Crystal; Space group; Theory; Remark; Energy of mixing from VF3 and ScF3 in the Pm-3m structure [meV/atom]
ScVF6; No. 225; LDA+U; doubtful: it includes the strain energy of another functional's geometry; 25.86